Simulation summary

With r2SCAN, we obtain for an In atom (bonded to 5 O; to 6 O without the defect; 3.88 Å from the defect) at interstitial H (charge -1; as H on metal; nearest metals Zn at 1.7 Å, Ga at 1.7 Å, Ga at 3.1 Å, In at 3.4 Å and In at 3.4 Å) in amorphous InGaZnO4 (remark: such values missed their lab check, which had only other elements; a learned potential made the glass; usually not the lowest form at this charge; includes a lasting rearrangement of the glass) a nuclear quadrupole interaction constant C_Q(¹¹⁵In) of -322 MHz and an asymmetry η_Q of the quadrupole coupling tensor of 0.78.
With HSE06 on r2SCAN geometries, we obtain for an In atom (bonded to 6 O at 2.05 to 2.43 Å) in amorphous InGaZnO_x (In/Ga/Zn molar ratio 10/1/1) (pristine, quenched model 4) (remark: such values missed their lab check, which had only other elements; a learned potential made the glass) a nuclear quadrupole interaction constant C_Q(¹¹⁵In) of -355 MHz.
With r2SCAN, we obtain for an In atom (bonded to 5 O; 3.89 Å from the defect) at an O vacancy holding two H (charge +2; as one H on metal and a hydroxyl; the missing O was bonded to 1 In, 1 Ga and 2 Zn; nearest metals In at 1.8 Å, Zn at 2.0 Å, Zn at 2.2 Å, Ga at 2.4 Å and Zn at 3.6 Å) in amorphous In-Ga-Zn oxide (In:Ga:Zn = 2:1:1) (remark: such values missed their lab check, which had only other elements; a learned potential made the glass) a nuclear quadrupole interaction constant C_Q(¹¹⁵In) of 306 MHz and an asymmetry η_Q of the quadrupole coupling tensor of 0.81.
Calculations on an In atom (bonded to 6 O at 2.10 to 2.28 Å) in amorphous In-Zn mixed oxide with a molar In-to-Zn ratio of 1:1 (pristine, quenched model 1) with LAK on r2SCAN geometries (remark: such values missed their lab check, which had only other elements; a learned potential made the glass; the sign means little, as η is near 1) yield a nuclear quadrupole interaction constant C_Q(¹¹⁵In) of 177 MHz.
Calculations on an In atom (bonded to 5 O and 1 H; to 6 O without the defect; 2.13 Å from the defect) at an O vacancy holding one H (charge +1; as H on metal; the missing O was bonded to 1 In and 2 Ga; nearest metals Ga at 1.8 Å, Ga at 2.2 Å, In at 2.5 Å, Ga at 2.8 Å and In at 3.6 Å) in amorphous In-Ga mixed oxide with a molar In-to-Ga ratio of 1:1 with r2SCAN (remark: such values missed their lab check, which had only other elements; a learned potential made the glass) yield a nuclear quadrupole interaction constant C_Q(¹¹⁵In) of 245 MHz and an asymmetry η_Q of the quadrupole coupling tensor of 0.30.
With HSE06 on r2SCAN geometries, we obtain for an In atom (bonded to 5 O; 2.87 Å from the defect) at an O vacancy (charge 0; the missing O was bonded to 3 In; nearest metals In at 1.5 Å, In at 1.9 Å, In at 2.9 Å, In at 3.5 Å and In at 3.7 Å) in amorphous InGaZnO_x (In/Ga/Zn molar ratio 4/1/1) (remark: such values missed their lab check, which had only other elements; a learned potential made the glass; the structure isn't a minimum in HSE06) a nuclear quadrupole interaction constant C_Q(¹¹⁵In) of 265 MHz.
With r2SCAN, we obtain for an In atom (bonded to 5 O; to 6 O without the defect; 2.53 Å from the defect) at an O vacancy (charge 0; the missing O was bonded to 3 In and 1 Ga; nearest metals In at 1.3 Å, Ga at 2.0 Å, In at 2.4 Å, In at 2.5 Å and Zn at 3.1 Å) in amorphous InGaZnO_x (In/Ga/Zn molar ratio 1/2/1) (remark: such values missed their lab check, which had only other elements; a learned potential made the glass) a nuclear quadrupole interaction constant C_Q(¹¹⁵In) of 172 MHz and an asymmetry η_Q of the quadrupole coupling tensor of 0.58.
Calculations on an In atom (bonded to 6 O; 3.12 Å from the defect) at interstitial H (charge -1; as a hydroxyl; nearest metals In at 2.7 Å, In at 2.8 Å, In at 2.9 Å, In at 3.0 Å and Zn at 3.1 Å) in amorphous InGaZnO_x (In/Ga/Zn molar ratio 3/1/1) with LAK on r2SCAN geometries (remark: such values missed their lab check, which had only other elements; a learned potential made the glass; metals trap two of the electrons, and in HSE06 such forms are almost never as stable as charge +1; includes a lasting rearrangement of the glass) yield a nuclear quadrupole interaction constant C_Q(¹¹⁵In) of 198 MHz.